First-principles data

Ag2AuIn (space group P4/mmm)
functional: DFT (r2SCAN)
crystal density: 11.91 g/cm^3
mean nearest-neighbour (NN) spacing: 2.896 angstrom
mean interatomic distance between silver and its 12 nearest neighbouring atoms: 2.965 angstrom
mean interatomic distance between gold and its 12 nearest neighbouring atoms: 2.965 angstrom